Simulation summary

MACE-MPA-0 (machine-learned potential) run on I1 P1 Sr1 Zr1 [No. 160] finished: formation energy = -1.1 eV atom⁻¹
SCAN run on B2 Mo1 Nb1 [No. 38] finished: density of electronic states g(E) within roughly 0.2 eV on either side of the Fermi level = 0.377 states/eV per atom, ⟨v_F⟩ = 5.683 10⁵ m/s
r2SCAN+rVV10 run on Au4 In1 [No. 74] finished: formation energy = -0.1 eV atom⁻¹
PET-OMat-S (machine-learned potential) run on Ag2 Ba1 Cu1 In1 [No. 107], -3% axial strain in the [001] direction finished: volume = 25 Å^3/atom